DFT results

r2SCAN gives oxygen vacancy near the Al2O3/Ge(001) interface (Al2O3 on the top face of Ge(001), site bonded to 3 Al in the amorphous Al2O3, 6.0 Å from interface 1) (remark: one site in one model; one charge is only metastable; includes a wider rearrangement of the stack; not converged with the cell's size; a lower structure may be missing; the same calculation in HSE06 missed its lab check) a thermodynamic transition level ε(+2/+1) relative to the Ge valence band maximum of 3.28 eV and a thermodynamic transition level ε(+2/0) relative to the Ge valence band maximum of 2.21 eV.
HSE06 gives an O vacancy near the interface of HfO2 on Ge(001) (0.4 Å into the amorphous HfO2 from interface 1, the upper (001) face of Ge against HfO2, at a site bonded to 2 Ge + 1 Hf) (remark: one site in one model; one charge is only metastable; this method missed its lab check) a thermodynamic transition level ε(0/-2) relative to the Ge valence band maximum of 0.81 eV, a distance of the (0/-2) trap level below EC of Ge of -0.14 eV, a (0/-2) charge transition level above the a-HfO2 VBM of 2.70 eV and an E_CBM(a-HfO2) − ε(0/-2) of 2.86 eV.